First-principles data

Task: estimate the r2SCAN meta-GGA result for NbVO₅ (#40) (ε_biax = +2.4% in the (001) plane).
Answer: εs 11.9

Task: estimate the r2SCAN meta-GGA result for B₃N₂As (#119).
Answer: lattice parameter along the a axis 2.845 Å, length of lattice vector c 12.15 Å, ρ 4.571 g/cm³, mean nearest-neighbor separation 1.706 Å, shortest bond length from B to its first coordination sphere 1.657 Å and distance from B to its farthest first-shell neighbor 1.659 Å

Q: What does r2SCAN meta-GGA give for Be3Hg2ZnS6 (P3m1) (-1.2% biaxial strain in the (0001) plane) (remark: without LO-TO splitting)?
A: The highest phonon wavenumber at q = 0 (without LO–TO splitting) is 650 cm^-1.

Task: estimate the rev-vdW-DF2 result for W₃Al₅ (#47).
Answer: mean density of states in a window of roughly ±0.2 eV centred on EF 0.490 states/eV per atom

Task: estimate the PET-MAD-S 1.6 (machine-learned potential) result for sodium aluminum molybdate (#164).
Answer: lowest zone-center optical phonon frequency (negative if imaginary) 39.44 cm^-1

Q: What does rVV10 give for C6N6O3 (P63/m) (at 2 GPa)?
A: The calculated band gap is 1.90 eV.

Q: What does GGA-PBEsol give for Ba₂AuP (#225) (+1.5% biaxial strain parallel to (111), zero out-of-plane strain) (remark: doubtful)?
A: The relative permittivity εr (electronic contribution, averaged over directions) is 19.60 and the long-wavelength index of refraction (isotropic average) is 4.427.

Task: estimate the r2SCAN meta-GGA result for LuAlNb₂O₈ (#8) (remark: doubtful).
Answer: direction-averaged hole mass mh (harmonic mean) 5.044 m_0